Computed values

Ni<sub>2</sub>VZn(110) in P4/mmm (5.4 Å slab) was studied in DFT-HSE06 (remark: doubtful: it includes the strain energy of another functional's geometry), where its surface energy σ equals 2.22 J/m².

CaIrSr<sub>2</sub>(010) in Pnma (9.7 Å slab) was studied in DFT-r2SCAN, where its surface energy σ equals 0.42 J/m².

AsIrTe(100) in P2<sub>1</sub>/c (12.4 Å slab) was studied in HISS+SOC (remark: doubtful: it includes the strain energy of another functional's geometry), where its surface energy σ equals 0.87 J/m².

C<sub>2</sub>GaNb<sub>4</sub>P(11-20) in P-6m2 (6.4 Å slab) was studied in DFT-HSE06 (remark: doubtful: it includes the strain energy of another functional's geometry), where its surface energy σ equals 2.67 J/m².